Q: What does r2SCAN+rVV10//rev-vdW-DF2 give for CH₂CHCH(a) → CHCHCH(a) + H(a) on the Mo(110) facet (remark: not checked against measurements)?
A: The reaction energy (each species adsorbed separately) is -0.51 eV.

Q: What does rev-vdW-DF2 give for the reaction Ru(EtCp)(dmpd)* + O* → Ru(CH3C(CH2)CHC(CH2)CH2)(EtCp)* + OH* on Ru(10-15) (dmpd: 2,4-dimethylpentadienyl) (remark: this method puts whole depositions too far uphill)?
A: The reaction energy (each species adsorbed separately) is -0.97 eV.